First-principles data

formula; space group; system; functional; remark; result; measured
ordered inverse spinel Zn2SnO4; P4122; O_i; HSE06; -; "zero-phonon line for electron capture in charge state +1 2.39 eV; lattice relaxation energy for electron capture by the +1 charge state 1.48 eV; mean energy of the phonons coupled to electron capture by a center of charge +1 90 meV; lower bound on the Huang–Rhys factor S for electron capture in charge state +1 16.4; classical barrier for electron capture by multiphonon emission at a center of charge +1 0.14 eV; emission peak energy for radiative electron capture in charge state +1 0.91 eV"; -
(AsxNi1−x)2Se3 (x = 0.75); P21/c; random solid solution; r2SCAN+rVV10; The cell didn't keep the structure that is given, since its atoms moved up to 0.9 Å from their sites, so its values are those of a distorted form; mean atomic volume 24.3 Å³ per atom; -
ZnS; P63mc; (10-10) slab, outermost layer Zn7S7, subsurface Zn6S6, from the bulk band edges; r2SCAN; -; EA 3.91 eV; ZnS (cubic, F-43m): electron affinity 3.9 eV (298 K)
Ga8SbAs7; F-43m; Tb on Ga's site, site 16e at 0.62 0.62 0.62, in the growth that favours it most; r2SCAN with HSE06 band edges; -; defect formation energy at mid-gap 2.07 eV; -